Computed values

At the Stillinger-Weber (force field) level, HgZn3Te4 (P3m1) shows an elastic tensor component C44 of 15.73 GPa, a ν_H of 0.334, a longitudinal sound speed in the polycrystalline material of 3.416 km s⁻¹, a polycrystalline shear wave velocity of 1.707 km s⁻¹ and a Debye temperature derived from elastic moduli of 184.3 K.
At the r2SCAN level, BeZn2STe2 (P63mc) (+3% biaxial strain in the (11-20) plane, other dimensions held) (remark: without LO-TO splitting) shows a highest phonon wavenumber at q = 0 (without LO–TO splitting) of 542 1/cm.